Simulation summary

Formula; Case; Method; Zn-N distance (bond that the reaction forms) [Å]; Zn-N Mayer bond order (bond that the reaction forms)
the product complex of the gas-phase ligand exchange Co(Me-amd)2 + Zn(C2H5)2 → Co(Me-amd)(C2H5) + Zn(Me-amd)(C2H5); "quartet; Me-amd: N,N'-dimethylacetamidinate"; ωB97X-D3(BJ); 2.04; 0.67